Simulation summary

* BiHgNa [P6$_3$mc]: DFT-r2SCAN formation energy from the elements -0.28 eV atom⁻¹
* SiO2 [I-42d]: r²SCAN+D4 formation energy from the elements -3.04 eV atom⁻¹ [expt.: SiO2 (phase not stated): formation enthalpy -910.9 kJ/mol (298.15 K, solid)]
* CuKP [P-6m2]: DFT-r2SCAN formation energy from the elements -0.33 eV atom⁻¹
* GaCsOCl$_2$ [Pbcm]: DFT-r2SCAN formation energy from the elements -1.96 eV atom⁻¹
* NaPrCl4 [P3]: r²SCAN+rVV10 formation energy from the elements -2.56 eV atom⁻¹
* BiIO4 [C2221]: r²SCAN+rVV10 formation energy from the elements -0.81 eV atom⁻¹
* BaB$_2$C$_5$ [C2]: DFT-r2SCAN formation energy from the elements -0.23 eV atom⁻¹
* calcium chloride [R-3m]: r²SCAN+rVV10 formation energy from the elements -2.78 eV atom⁻¹ [expt.: CaCl2 (Pnnm): formation enthalpy -795.8 kJ/mol]
* K4MgZnO4 [Pban]: DFT-r2SCAN formation energy from the elements -1.69 eV atom⁻¹
* sodium trifluoroberyllate [P2$_1$]: r²SCAN+rVV10 formation energy from the elements -3.33 eV atom⁻¹
* ScNaS$_2$ [I4$_1$/amd]: DFT-r2SCAN formation energy from the elements -1.93 eV atom⁻¹
* NiSmSrO$_4$ [I4mm]: DFT-r2SCAN formation energy from the elements -2.65 eV atom⁻¹
* Y2O2(O2) [C2/m]: r²SCAN+rVV10 formation energy from the elements -3.10 eV atom⁻¹
* NbS [R-3m]: DFT-r2SCAN formation energy from the elements -0.96 eV atom⁻¹
* MnPSe3 [R-3]: r²SCAN+rVV10 formation energy from the elements -0.50 eV atom⁻¹
* LuSI [R-3m]: vdW-DF-cx formation energy from the elements -1.74 eV atom⁻¹